We ran r²SCAN on Al (Fm-3m) (at 6 GPa) and found that its theoretical E_gap is 0.00 eV. In experiments on Al (Fm-3m) at ambient pressure, the band gap is 0 eV (a metal, no gap).
When ordered KMgSb₀.₅P₀.₅ (No. 74) is calculated with PET-OMAD-S (machine-learned potential), the shear sound speed (polycrystalline) is 2.428 km s⁻¹ and the θ_D from the mean sound velocity is 263.2 K.